Calculated properties

monoclinic ZrO2 (space group P21/c), Ga on Zr's site next to N on O's site, charge -1, spin 1/2, on the O site with 3 Zr at a mean 2.09 Å, about C1 symmetry, nucleus: O with 3 Zr at 2.04 to 2.17 Å, 2.96 Å from the atom with the most spin; r²SCAN on HSE06 geometries (remark: this charge is never the stable one); quadrupole coupling eQVzz/h of ¹⁷O -0.59 MHz; net spin on the atom (in its Voronoi cell) 0.025 electrons
corundum (aluminum(III) oxide), Ca–Ge defect pair (Ca_Al–Ge_Al), charge +1, spin 1/2, about C1 symmetry, nucleus: O with 3 Al at 1.86 to 1.94 Å, 1 O at 2.12 Å and 1 Ca at 2.14 Å, 2.12 Å from the atom with the most spin; r²SCAN on HSE06 geometries; quadrupole coupling eQVzz/h of ¹⁷O -5.90 MHz; net spin on the atom (in its Voronoi cell) 0.406 electrons
orthorhombic hafnium(IV) oxide (HfO2) (space group Pca2_1, No. 29), Si–vacancy defect pair (Si_Hf–V_O), charge +1, spin 1/2, on the O site with 4 Hf at a mean 2.18 Å, about C1 symmetry, nucleus: O with 4 Hf at 2.12 to 2.32 Å, 4.11 Å from the atom with the most spin; DD-PBE0 on HSE06 geometries (remark: the electron may be partly the host's own; the sign means little, as η is near 1); quadrupole coupling eQVzz/h of ¹⁷O -1.16 MHz
ordered Hf0.5Zr0.5O2 (space group Pc, No. 7), Al–Ta defect pair (Al_Zr–Ta_Hf), polar orthorhombic phase, Hf and Zr in alternate (001) planes, charge +1, spin 1/2, about C1 symmetry, nucleus: O with 1 Ta at 2.04 Å and 2 Zr at 2.04 to 2.33 Å, 2.67 Å from the atom with the most spin; r²SCAN on HSE06 geometries (remark: a lower, rearranged state exists); quadrupole coupling eQVzz/h of ¹⁷O 2.17 MHz; net spin on the atom (in its Voronoi cell) 0.062 electrons
cubic yttrium sesquioxide (space group Ia-3, No. 206), Ge–N defect pair (Ge_Y–N_O), charge +1, spin 1/2, on the Y site with 6 O at a mean 2.28 Å, about C1 symmetry, nucleus: O with 3 Y at 2.18 to 2.22 Å, 2.75 Å from the atom with the most spin; r²SCAN on HSE06 geometries; quadrupole coupling eQVzz/h of ¹⁷O -1.27 MHz; net spin on the atom (in its Voronoi cell) 0.084 electrons
hafnon (hafnium(IV) silicate), La–H defect pair (La_Hf–H_i), charge +2, spin 1, about C1 symmetry, nucleus: O with 1 Si at 1.66 Å and 2 Hf at 2.20 to 2.31 Å, 7.76 Å from the atom with the most spin; r²SCAN on HSE06 geometries (remark: the defect's images may have set the spin's place; the sign means little, as η is near 1); quadrupole coupling eQVzz/h of ¹⁷O -4.32 MHz
alpha-quartz SiO2 (space group P3221), Ag on Si's site, charge +1, spin 1, about C1 symmetry, nucleus: O with 1 Si at 1.63 Å and 1 Ag at 1.89 Å, 2.88 Å from the atom with the most spin; r²SCAN on HSE06 geometries (remark: a lower, rearranged state exists; may be spin-contaminated); quadrupole coupling eQVzz/h of ¹⁷O -8.18 MHz; net spin on the atom (in its Voronoi cell) -0.089 electrons
beta-gallium sesquioxide, Rh atom occupying a Ga lattice site (Rh_Ga), charge +1, spin 1/2, on the Ga site with 6 O at a mean 2.00 Å, about Cs symmetry, nucleus: O with 3 Ga at 1.90 to 2.13 Å and 1 Rh at 1.98 Å, 1.98 Å from the atom with the most spin; DD-PBE0 on HSE06 geometries (remark: the sign means little, as η is near 1); quadrupole coupling eQVzz/h of ¹⁷O 3.59 MHz